First-principles data

bcc W Σ5 (310)[001] symmetrical tilt grain boundary with Sn impurity, W substitutional site, 2.1 Å off the boundary plane, 1 solute/0.79 nm² | r2SCAN (remark: this method missed its lab check) | segregation energy from a substitutional site in bulk W (negative if bound) -0.54 eV